Computed values

1. tetragonal ordered Hg$_{0.5}$Zn$_{0.5}$Se in P$\bar{4}$m2, Pm ordering, 67% unlike pairs: DFT-PBEsol energy relative to the ordered R3m structure -14.67 meV per atom